Computed values

1. Zn(C2H5)2F* + MoF4* → Mo(C2H5)F4* + Zn(C2H5)F* on Mo(110): harmonic transition-state theory on RPBE//rev-vdW-DF2 (remark: a bond is so stretched that an adsorbate may be little more than its pieces; the barrier may be far too high, as the path may not begin at the reactant's lowest pose; only an estimate, as no saddle converged) log10 k_fwd (s⁻¹ per site, unit coverages) at 200 °C -3.7, log10 k_fwd (s⁻¹ per site, unit coverages) at 300 °C -1.0, log10 k_fwd (s⁻¹ per site, unit coverages) at 400 °C 0.9